First-principles data

- CuCr2O4 in I41/amd, start: r²SCAN+U: DFT (r²SCAN+U) r²SCAN+U bandgap before the G₀W₀ correction 0.79 eV
- ferberite (ferrous tungstate) in P2/c, monoclinic, start: r²SCAN+U: DFT (r²SCAN+U) r²SCAN+U bandgap before the G₀W₀ correction 1.49 eV